Computed values

formula & method & nearest-neighbour C_ads–Ta_surf distance [angstrom] & nearest-neighbour H_ads–Ta_surf distance [angstrom] & length of the longest C-H bond within the adsorbed species [angstrom] & C–C bond distance in the adsorbate [angstrom] \\
\hline
C2H6 adsorbed on N-terminated ε-TaN(10-11) & rev-vdW-DF2 & 2.67 & 2.21 & 1.13 & 1.52 \\